First-principles data

Fe1 Ge8 Y4 (space group Pmm2), neutral missing germanium atom (VGe) (site 4 of 8), 26-atom cell, from the pure elements by r²SCAN => defect formation enthalpy ΔHf 1.18 eV
Ga3 Y5 (space group C2/m), neutral missing yttrium atom (VY) (site 3 of 4), 32-atom cell, Y-rich by HSE06 (remark: doubtful: it includes the strain energy of another functional's geometry) => defect formation enthalpy ΔHf 3.13 eV
ThCr2Si2-type RbCo₂Se₂, (101) facet, 11.0 Å film by r²SCAN+rVV10 => WF 4.20 eV
Co4 Pd1 Ti5 (space group P4/mmm), neutral missing cobalt atom (VCo) (site 1 of 2), 40-atom cell, from the pure elements by PBEsol => defect formation enthalpy ΔHf 1.33 eV
As3 Mn4 Ru8 Sb1 (space group Pm-3m) by PBEsol => calculated energy band gap 0.00 eV
F6 Fe1 Ga1 Rb1 (space group P312), neutral rubidium self-interstitial (Rbᵢ), 27-atom cell by BLYP => total magnetization of the cell 11.05 μ_B, maximum site-projected spin moment 3.463 μ_B
Cu1 Fe1 Ga2 Rh4 (space group P4/mmm), neutral missing iron atom (VFe), 32-atom cell, from the pure elements by r²SCAN => defect formation enthalpy ΔHf 2.05 eV
TiSnPtS6 (space group R3), sheet, 4 layers by HSEsol => hole effective mass (harmonic mean over directions) 3.094 mₑ
Bi1 Ca1 Rh1 (space group Pnma) by PET-OMAD-S (machine-learned potential) => V/N 22.5 Å³/atom
Al3 In3 N8 Y2 (space group P-4), neutral oxygen in an interstitial position (Oᵢ), 32-atom cell, from the pure elements by AM05 (remark: doubtful: it includes the strain energy of another functional's geometry) => defect formation enthalpy ΔHf -0.28 eV
Ba2Pd4Sn3Bi (space group P-4m2), Mg substituting for Sn (4-fold site), 1 in 9 by PBEsol => unit-cell parameter a 4.754 angstrom, lattice parameter c 10.71 angstrom, average distance from the dopant site to its 4 nearest neighbors 2.822 angstrom, change in average atomic volume -0.356 %
In5 Ti1 Zr4 (space group P4/mmm) by PBEsol (remark: without LO-TO splitting) => maximum zone-center phonon frequency (no LO-TO splitting) 219 cm^-1
InVSe2 (space group P-6m2), (11-20) surface, 9.8 Å film by HSE06 => calculated energy band gap 0.00 eV
Ga1 Te1 Y2 (space group R-3m) by r²SCAN+SOC => N(E) within ~0.4 eV of EF 0.438 states/eV per atom
Au2 Cu4 Pt3 (space group C2/m), (100) facet, 16.0 Å film by BEEF-vdW => N(E) within ~0.2 eV of EF 0.470 states/eV per atom
Bi2O2Te (space group I4/mmm), Sr substituting for Bi, 1 in 10 by r²SCAN => unit-cell parameter a 3.985 angstrom, lattice parameter c 13.14 angstrom, average distance from the dopant site to its 4 nearest neighbors 2.505 angstrom, change in average atomic volume 2.562 %